| Formula | Space group | Case | Functional | Remark | E_surf [J m⁻²] |
|---|---|---|---|---|---|
| YZrGe (100) | P4/nmm | 16.5 Å slab | r2SCAN+SOC | doubtful: it includes the strain energy of another functional's geometry | 1.59 |
| V3W2Mo3 | Immm | (100) surface, 4.6 Å film | HSE06 | doubtful: it includes the strain energy of another functional's geometry | 3.74 |
| RbZnI3 | C2/m | (001) surface, 11.7 Å film | r2SCAN+D3(BJ)+SOC | doubtful: it includes the strain energy of another functional's geometry | 0.11 |
| PtAg3Zn4 (110) | P4/mmm | 4.1 Å slab | HSE06 | doubtful: it includes the strain energy of another functional's geometry | 1.00 |
| Ca2PdAl3 (10-10) | P6_3/mmc | 4.8 Å slab | r²SCAN | - | 0.91 |
| Rh2CuAl8 (010) | C2/m | 6.8 Å slab | r²SCAN | - | 1.18 |
| CrPd3Au (001) | C2/c | 9.0 Å slab | r²SCAN | not the ground state; doubtful: it includes the strain energy of another functional's geometry | 1.30 |
| HfAg (001) | P4/nmm | 6.5 Å slab | r2SCAN+SOC | - | 3.04 |
| IrCo3Ni (11-20) | R3m | 7.7 Å slab | r²SCAN | - | 2.47 |
| YRhZn | P-62m | (10-10) surface, 18.3 Å film | LDA | doubtful: it includes the strain energy of another functional's geometry | 1.59 |
| Sr2CdSb2 | Cmc21 | (110) surface, 9.1 Å film | PET-OMAD-S (machine-learned potential) | - | 0.72 |
| Zn3SSeTe | Imm2 | (100) surface, 6.1 Å film | PET-OMAD-S (machine-learned potential) | - | 0.39 |
| Pb8Te (001) | I4/mmm | 7.5 Å slab | HSEsol | doubtful: it includes the strain energy of another functional's geometry | 0.42 |
| ZrTiTe3 (010) | P2_1/m | 5.7 Å slab | HSE06 | doubtful: it includes the strain energy of another functional's geometry | 0.54 |
| Cd3ZnS3Te | R3m | (11-20) surface, 12.4 Å film | PET-MAD-S 1.6 (machine-learned potential) | - | 0.65 |
| pyrite-type PbO2 (110) | Pa-3 | 3.8 Å slab | HSE06 | doubtful: it includes the strain energy of another functional's geometry | 0.68 |
| InSb-IV | Cmcm | (110) surface, 8.7 Å film | r2SCAN+rVV10 | doubtful: it includes the strain energy of another functional's geometry | 0.66 |
| Rb4OBr2 (100) | I4/mmm | 5.4 Å slab | r²SCAN | - | 0.15 |
| CoPt4Ni4 (100) | I4/mmm | 15.8 Å slab | HISS | doubtful: it includes the strain energy of another functional's geometry | 1.66 |
| Pd2CuIn | P3m1 | (11-20) surface, 7.3 Å film | r²SCAN | - | 0.86 |
| MgAgCl3 (001) | P2_1/m | 17.7 Å slab | HSE06 | doubtful: it includes the strain energy of another functional's geometry | 0.03 |
| Rb2AgNbS4 (010) | Fddd | 16.9 Å slab | r²SCAN | - | 0.24 |
| HfZrN (11-20) | P3m1 | 14.5 Å slab | PET-OMat-S (machine-learned potential) | - | 1.92 |
| Ba3ZnN2O (110) | P4/mmm | 8.6 Å slab | PBEsol | - | 0.41 |